crystal & symmetry & case & method & remark & result \\
\hline
rhombohedral CdSnS₂ & R3m, rhombohedral & - & PBE+D3(BJ) & - & harmonic mean of the directional hole effective masses 0.426 m_0 \\
orthorhombic ordered Ge₀.₅Sn₀.₅O₂ & Cmmm, orthorhombic & - & PBE+D3(BJ) & - & computed Eg 0.76 eV \\
YScAl2O6 & R32 & - & GGA-PBE & - & mean atomic volume 10.0 Å³/atom \\
hexagonal ScGa₃C₃ (11-20) surface & P-6m2, hexagonal & 6.9 Å film & r²SCAN & - & electron affinity 3.32 eV \\
orthorhombic PbSn₃O₈ & Cmmm, orthorhombic & - & GGA-PBE & - & lattice parameter a 6.899 Å; b-axis length 6.924 Å; lattice parameter c 6.580 Å; crystal density 7.305 g/cm3; nearest-neighbor distance averaged over all atoms 2.099 Å; shortest interatomic distance 2.081 Å \\
tetragonal ScVSi₂S₂ & P4mm, tetragonal & As atom occupying a Si lattice site (As(Si)), 1 in 8 & GGA-PBEsol & doubtful & cell spin magnetic moment 0.285 μB \\
C40 CrSi2 & P6222 & Re substituting for Cr, 1 in 9 & LDA & doubtful: the moment doesn't fit the electron count, so bands are partly filled on this k-mesh & cell spin magnetic moment 0.829 μB; maximum atom-resolved spin moment 0.245 μB \\
GaAlP2 & P3m1 & (11-20) surface, 9.6 Å film & rSCAN & - & ionization potential (IP) 5.94 eV \\